Simulation summary

Q: What does DFT (PBEsol) give for LaCrH6 (space group R-3m) (remark: not the ground state)?
A: The ΔE_f is -0.22 eV atom⁻¹.

Q: What does SevenNet-l3i5 (machine-learned potential) give for orthorhombic ordered Ba0.5Sr1.5Mg2Bi2S (space group Amm2)?
A: The ΔE_f is -0.98 eV atom⁻¹.

Q: What does SCAN+rVV10 give for trigonal In2HfCl6 (space group P-3m1)?
A: The ΔE_f is -1.68 eV atom⁻¹.

Q: What does DFT (PBEsol) give for hexagonal K2AgAuS2 (space group P-6m2)?
A: The ΔE_f is -0.65 eV atom⁻¹.

Task: estimate the SOGGA result for tetragonal Mn2NiIn3 (space group P4/mmm).
Answer: ΔE_f 0.09 eV atom⁻¹

Task: estimate the SevenNet-l3i5 (machine-learned potential) result for triclinic MnAu2Ag6 (space group P-1).
Answer: ΔE_f -0.01 eV atom⁻¹

Q: What does vdW-DF2 give for cubic TiWCo6 (space group Fm-3m)?
A: The ΔE_f is -0.20 eV atom⁻¹.

Q: What does rVV10 give for C17H10N5O8Te4 (space group P-1)?
A: The ΔE_f is -0.08 eV atom⁻¹.

Task: estimate the hybrid DFT (HSE06) result for MgHf4N5 (space group Immm).
Answer: ΔE_f -1.68 eV atom⁻¹

Q: What does DFT (r2SCAN) give for tetragonal Sc2CdGa2 (space group P4/mbm)?
A: The ΔE_f is -0.59 eV atom⁻¹.

Q: What does DFT (r2SCAN) give for HfAgF6 (space group R-3)?
A: The ΔE_f is -2.99 eV atom⁻¹.

Q: What does MACE-MPA-0 (machine-learned potential) give for tetragonal Nb2Co2In (space group P4/mbm)?
A: The ΔE_f is -0.14 eV atom⁻¹.

Task: estimate the rev-vdW-DF2 result for trigonal SnMo3Se2Te6 (space group P3m1).
Answer: ΔE_f -0.23 eV atom⁻¹

Q: What does DFT (PBEsol) give for monoclinic CsH3Zn2S2O10 (space group C2/m)?
A: The ΔE_f is -1.53 eV atom⁻¹.

Q: What does DFT (r2SCAN) give for trigonal CaBSbO5 (space group P3121)?
A: The ΔE_f is -2.26 eV atom⁻¹.

Q: What does DFT (r2SCAN) give for InGa6P7 (space group I-4m2)?
A: The ΔE_f is -0.48 eV atom⁻¹.

Q: What does DFT-LDA give for trigonal ordered SnZnTe0.5S0.5Se (space group P3m1) (remark: doubtful: it includes the strain energy of another functional's geometry)?
A: The ΔE_f is -0.29 eV atom⁻¹.

Q: What does hybrid DFT (HSE06) give for alpha-plumbous oxide (remark: doubtful: it includes the strain energy of another functional's geometry)?
A: The ΔE_f is -1.09 eV atom⁻¹.
When it is measured, the formation enthalpy is -219 kJ/mol (litharge, 298 K).

Task: estimate the hybrid DFT (HSE06) result for cubic ZrCo5 (space group F-43m) (remark: doubtful: it includes the strain energy of another functional's geometry).
Answer: ΔE_f -0.13 eV atom⁻¹

Task: estimate the DFT (r2SCAN) result for Ag2HgSiSe2Te2 (space group Pm).
Answer: ΔE_f -0.21 eV atom⁻¹

Q: What does vdW-DF3-opt1 give for orthorhombic LaAuZn2Si (space group Imm2) (remark: doubtful: it includes the strain energy of another functional's geometry)?
A: The ΔE_f is -0.56 eV atom⁻¹.

Q: What does DFT-LDA give for monoclinic YNaSn2S4 (space group P2/m)?
A: The ΔE_f is -1.18 eV atom⁻¹.

Task: estimate the PBEsol+D3(BJ) result for rhombohedral In4Al3P4Bi3 (space group R3m) (remark: doubtful: it includes the strain energy of another functional's geometry).
Answer: ΔE_f 0.01 eV atom⁻¹

Q: What does SevenNet-l3i5 (machine-learned potential) give for orthorhombic Zr6FeCd5 (space group Immm)?
A: The ΔE_f is -0.11 eV atom⁻¹.